First-principles data

## CuAg2AsS4 (C2, no. 5)
DFT (PBEsol) results
ΔH_mix relative to Cu3AsS4 (I-42m) and Ag3AsS4 (I-42m): -2.663 meV atom⁻¹

## Cu2AgAsS4 (C2)
PET-MAD-S 1.6 (machine-learned potential) results
ΔH_mix relative to Cu3AsS4 (I-42m) and Ag3AsS4 (I-42m): 27.87 meV atom⁻¹